Calculated properties

crystal, symmetry, system, method, remark, result
Ta(CH₃OH)N on N-terminated ε-TaN(10-11), -, -, RPBE//rev-vdW-DF2, the same calculation in rev-vdW-DF2 missed its lab check, "formation energy E_f with respect to solid tantalum and gaseous CH₄, H₂O, NH₃ and H₂ 0.45 eV"
gaseous In(OH), -, name: hydroxoindium, binary-encounter-Bethe (BEB) theory on Hartree-Fock orbitals with an ωB97M-V threshold, not checked against measurements, maximum of the total ionization cross section σ_ion(E) for electron collisions 6.04 Å²; energy of the electron-impact ionisation cross-section maximum 82 eV
amorphous InGaZnO4 of low density (5.24 g/cm³), -, "O atom (bonded to 3 In and 1 Ga at 1.92 to 2.47 Å), defect-free, quenched sample 6", DFT-r2SCAN, such values missed their lab check; a learned potential made the glass, ¹⁷O quadrupole coupling constant (C_Q) 3.75 MHz; EFG asymmetry parameter η 0.60
zinc-blende AlP, F-43m, "interstitial O, charge -2, no free-carrier scattering", r2SCAN + T-matrix and Boltzmann transport, this method missed its lab check on dopants that give free carriers; the defect's scattering is probably a little low, lattice thermal conductivity at 300 K for a defect concentration of 1 × 10¹⁷ cm⁻³ 106 W/m·K; phononic thermal conductivity at 300 K with 1 × 10¹⁸ defects per cubic centimeter 104 W/m·K; κ_L at 300 K with 1 × 10¹⁹ defects/cm³ 90.1 W/m·K; lattice thermal conductivity at 300 K for a defect concentration of 1 × 10²⁰ cm⁻³ 49.0 W/m·K; lattice part of the thermal conductivity at 300 K with 1 × 10²¹ defects per cm³ 18.1 W/m·K
M-phase (P21/c) Hf₀.₅Zr₀.₅O₂ (010) film with 6 layers of metal ions and vacuum on both sides, -, "Hf/Zr/Hf/Zr plane sequence, bare faces", r2SCAN+rVV10, the same calculation in HSE06 missed its lab check; the k-mesh can miss a band edge, ionisation energy from the bulk band edge (mean of both faces) 8.16 eV
Ge substituting for one Mo atom at a depth of 5.2 Å in Mo(111), -, -, r2SCAN+rVV10 on rescaled rev-vdW-DF2 geometries, the same calculation in rev-vdW-DF2 missed its lab check on pure metals, "ΔE_sub (Ge from Ge(s), Mo to Mo(s)) 0.39 eV"
vacant O site in amorphous Ga₂O₃, -, "180-atom cell, configuration 8, Fermi energy at the conduction band edge, ½O₂ reference", DD-PBE0, a learned potential made the glass; not checked against measurements, ΔE_f(min) + ΔE_m(long-range) for charge state +2 6.83 eV
aqueous-phase Si-N cleavage by HF + AcOH in Si(NHSiH₃)₂F-NHSiH₃ (SiN cluster model), -, "associative reaction path, 1 M etchant as a preformed complex, 3 added explicit waters", LC-ωPBE-D3(BJ)/SMD//B3LYP-D4, this method missed its lab check, "relative free energy of the product complex (PC) at 25 °C, with the sum of the isolated reactants set to zero -32.6 kJ mol⁻¹"
Ni in place of one Al atom in the top plane of the Al/Ni-terminated NiAl(110) surface, -, -, RPBE on rescaled rev-vdW-DF2 geometries, the same calculation in rev-vdW-DF2 missed its lab check on pure metals, "substitution energy relative to bulk Al and ferromagnetic bulk Ni 1.38 eV; solute segregation energy (zero at the corresponding site 4.2 Å deep, negative where this site is more stable) 0.34 eV"
clean Rh(111) surface, -, "O atom (bonded to 3 Rh of the surface) of the adsorbed product of the step OH* → O* + H* (earlier: OH is adsorbed alone), surface concentration Γ = 1.01 nm⁻²", r2SCAN on r2SCAN+rVV10 geometries, the product may have lower forms, ground-state q_Bader(O) -0.75 e; Bader charge of O with the core hole (hole charge included) -0.61 e; Bader electrons gained by the adsorbate upon core-hole creation (overestimates the charge transfer) 0.87
MgAl2O4 spinel, Fd-3m, interstitial N, r2SCAN with HSE06 band edges, a lower state may be missing; such peaks were too low in GaN, emission peak energy for radiative hole capture in charge state -1 2.30 eV
the gas-phase reaction ZrF(OMe)3 → Zr(OMe)3 + F, -, -, r2SCAN-D4//PBE0-D3(BJ), not checked against measurements, bond-breaking enthalpy at 298 K 641.6 kJ mol⁻¹
a-In–Ga–Zn–O with cation ratio In:Ga:Zn = 5:1:3, -, "O atom (bonded to 1 In, 1 Ga and 2 Zn; 2.61 Å from the defect) at an O vacancy holding two H (charge 0; as two H on metals; the missing O was bonded to 3 In and 1 Ga; nearest metals Ga at 1.9 Å, In at 2.3 Å, In at 2.3 Å, In at 2.4 Å and In at 3.5 Å)", DFT-r2SCAN, not checked against measurements; a learned potential made the glass; with the core hole its sign may differ, "initial-state O 1s core-level shift (CLS) from the mean O binding energy in the defect-free film 0.07 eV; O 1s binding energy shift in the initial-state approximation, relative to the same atom without the defect 0.16 eV"
InGaZnO4 (R3m) with Si on 25% of the Zn sites (3.1×10²¹ cm⁻³), -, "crystal with Ga and Zn in separate layers, periodic array of neutral dopants, at the undoped r2SCAN lattice, no spin-orbit coupling", TASK on r2SCAN geometries, not checked against measurements; the Fermi level is uncertain, Fermi energy measured from the bottom of the conduction band 2.495 eV
gas-phase conversion of SiHCl₃ to SiHCl₂OOH via protonolysis by H₂O₂ with release of HCl, -, -, ωB97M-V//ωB97X-D3(BJ), -, ΔH_r(T = 298 K) -5.2 kJ mol⁻¹; ΔG_r at 1 bar and 100 °C -2.2 kJ mol⁻¹; ΔG_r at 1 bar and 200 °C -1.5 kJ mol⁻¹; ΔG_r at 1 bar and 300 °C -1.0 kJ mol⁻¹; ΔG_r at 1 bar and 400 °C -0.6 kJ mol⁻¹
"H-covered Ru(0001) at a coverage of 15.9 H atoms/nm², starting from the clean surface", -, 0.76 nm² surface cell, r2SCAN+rVV10, -, Bader charge averaged over added hydrogen atoms that occupy fcc hollow sites and bind 3 Ru each -0.26 e; mean bond length d_H–Ru of an fcc-site H adatom bonded to 3 Ru 1.873 Å